First-principles data

With SevenNet-0 (machine-learned potential), we obtain for GeBiSbTe4 (I-4m2) a lowest Γ-point phonon frequency excluding acoustic modes (imaginary reported as negative) of -80.99 cm-1.